formula & space group & system & theory & remark & ⁶⁹Ga quadrupolar coupling constant CQ [MHz] & N↑ − N↓ in the atom's Voronoi cell [electrons] \\
\hline
wurtzite gallium nitride & No. 186 & Vac_Ga-Si_Ga pair, charge 0, spin 1, about C1 symmetry, nucleus: Ga with 4 N at 1.91 to 1.99 Å, 5.15 Å from the atom with the most spin & PBEsol on HSE06 geometries & the ground state is unsure & -15.7 & -0.002 \\